compound, symmetry, case, method, remark, A_iso(²⁹Si) [MHz], silicon-29 dipolar hyperfine coupling constant (A∥ − A_iso)/2 [MHz]
diamond cubic Si, #227, "Ru at an interstitial site, charge 0, spin 1, about Td symmetry, nucleus: Si with 4 Si at 2.35 to 2.36 Å, 4.52 Å from the atom with the most spin, mean of 12 alike", HSE, the isotropic part lacks core polarization, -9.95, -0.88